1. SrSiCl6 in Fm-3m, No. 225: LDA formation energy -1.7 eV/atom
2. ordered Ba0.5Ca0.5ZrO3 in Amm2, No. 38: MACE-MPA-0 (machine-learned potential) formation energy -3.3 eV/atom
3. Au2SbSe in R-3m, No. 166: MS-B86bl (remark: doubtful: it includes the strain energy of another functional's geometry) formation energy 0.0 eV/atom
4. LuBiO4 in I41/a, No. 88: HSE06 formation energy -2.0 eV/atom
5. LuTeF in Cmcm, No. 63: r²SCAN+D3(BJ) formation energy -2.8 eV/atom
6. C22F14 in C2/m: LDA (remark: doubtful: it includes the strain energy of another functional's geometry) formation energy -0.6 eV/atom
7. Ni2In-type SrH2: WC formation energy -0.6 eV/atom; vs experiment: SrH2 (orthorhombic, Pnma): formation enthalpy = -0.622 eV/atom
8. Mg6Co2Ag in P-3m1, No. 164: SCAN+rVV10 formation energy 0.0 eV/atom
9. ordered SnS0.2Te0.8 in R3m, No. 160: SevenNet-l3i5 (machine-learned potential) formation energy -0.3 eV/atom
10. AgCuSn in I4/mmm, No. 139: SCAN (remark: doubtful: it includes the strain energy of another functional's geometry) formation energy 0.1 eV/atom
11. Sr2MgI6 in C2/m, No. 12: LDA (remark: doubtful: it includes the strain energy of another functional's geometry) formation energy -1.8 eV/atom
12. MgY3Ga2 in P4/mmm, No. 123: PET-MAD-S 1.6 (machine-learned potential) formation energy -0.5 eV/atom